Formula	Space group	Case	Method	Remark	Result
cubic TiCoBi	F-43m, #216	-	r²SCAN	signs depend on the cell's orientation	linear EO (Pockels) coefficient r41 -1.05 pm/V
Ba3In2O6	I4/mmm	-	r²SCAN	-	ΔEf -2.41 eV per atom
trigonal InAlVF6	P312, #149	evaluated at temperature T = 300 K	r2SCAN+U	-	median mean free path of heat-carrying phonons 2.6 nm; median speed of heat-carrying phonons 1.8 km s⁻¹; median relaxation time of heat-carrying phonons 1.4 ps
trigonal K2LiCoH6	P-3m1, #164	evaluated at temperature T = 300 K	r²SCAN	-	ω at 50% κph accumulation (100 nm grains) 90 cm^-1; ω at 90% κph accumulation (100 nm grains) 174 cm^-1